PBE predicts that Sr2InTaO6 (strontium indium tantalum oxide) [C2/m] has a theoretical density of 6.808 g/cc, a mean nearest-neighbour distance of 2.123 Å, a lattice parameter along the a axis of 10.01 Å, a lattice constant b of 5.804 Å, a unit-cell parameter c of 5.832 Å and a β (conventional cell) of 125.3 °. PBEsol predicts that Ir2Pd2GeSi [P-6m2] has a theoretical density of 13.84 g/cc, a mean nearest-neighbour distance of 2.516 Å, a lattice parameter along the a axis of 4.179 Å, a unit-cell parameter c of 5.537 Å and an avg. NN distance at the Ir site (14 neighbors) of 2.780 Å. PBEsol gives Pb2SbNbO6 [Pmm2] a theoretical density of 7.536 g/cc, a mean nearest-neighbour distance of 2.052 Å, a lattice parameter along the a axis of 3.929 Å, a lattice constant b of 7.966 Å, a unit-cell parameter c of 5.105 Å and an avg. NN distance at the Nb site (5 neighbors) of 1.946 Å. r²SCAN+rVV10 gives GaB2Sb2P [Amm2] a theoretical density of 4.391 g/cc, a mean nearest-neighbour distance of 2.081 Å, a lattice parameter along the a axis of 7.578 Å, a lattice constant b of 3.653 Å and a unit-cell parameter c of 19.99 Å. rVV10 predicts that PtTaS2Se2 [C2/m] has a theoretical density of 7.446 g/cc, a mean nearest-neighbour distance of 2.514 Å, a lattice parameter along the a axis of 13.08 Å, a lattice constant b of 3.632 Å, a unit-cell parameter c of 6.235 Å and a β (conventional cell) of 115.8 °. PBEsol gives CdZnSe2 (cadmium zinc selenide) [P3m1] a theoretical density of 5.522 g/cc, a mean nearest-neighbour distance of 2.493 Å, a lattice parameter along the a axis of 4.129 Å, a unit-cell parameter c of 6.839 Å and a minimum pair distance r_min around Cd sites of 2.598 Å. PBEsol predicts that CsCl-type RuSi [Pm-3m] has a theoretical density of 8.698 g/cc, a mean nearest-neighbour distance of 2.521 Å, a lattice parameter along the a axis of 2.911 Å and an avg. NN distance at the Ru site (8 neighbors) of 2.521 Å. Experimentally, it has a density of 8.5 g/cm³ (β, B2) and a = 2.9 Å (α, CsCl type). PBE gives Pb2RuO4 [I4/mmm] a theoretical density of 9.611 g/cc, a mean nearest-neighbour distance of 2.144 Å, a lattice parameter along the a axis of 3.897 Å, a unit-cell parameter c of 13.18 Å and an avg. NN distance at the Pb site (9 neighbors) of 2.746 Å.